one Rh atom in Ru(101̄0) (substitutional site, top surface layer)
functional: rev-vdW-DF2
remark: this method missed its lab check on pure metals
energy to replace one ruthenium atom with rhodium using the elemental solids as reservoirs: -0.39 eV
energy change on moving the impurity to this site from an equivalent site 4.6 Å below the surface: -0.33 eV

one Rh_Si substitutional defect at 5.4 Å depth under the C49-TiSi₂(021) surface with Si termination, axes a < c < b
functional: r2SCAN+rVV10 on rescaled rev-vdW-DF2 geometries
remark: the same calculation in rev-vdW-DF2 missed its lab check on pure metals; the real surface would probably be partly covered by its own adatoms
energy to replace one silicon atom with rhodium using the elemental solids as reservoirs: 0.63 eV